First-principles data

GGA-PBEsol gives inverse perovskite InNSc₃ an electronic DOS in a window of about ±0.2 eV centered on the Fermi energy of 0.433 states/eV per atom.

GGA-PBE predicts that a freestanding sheet of PtSTe (remark: doubtful) has an E_vac − EF of 3.96 eV.

GGA-PBEsol gives ZrSn3C4 in P-43m an a of 5.046 Å, a ρ_calc of 6.402 g/cm3, a nearest-neighbor distance averaged over all atoms of 2.182 Å, a shortest C nearest-neighbour distance of 2.179 Å and a distance from carbon to the furthest atom in its first coordination sphere of 2.187 Å.

DFT-LDA predicts that rhombohedral SbScSe₃ in R3m has a calculated energy gap of 0.68 eV.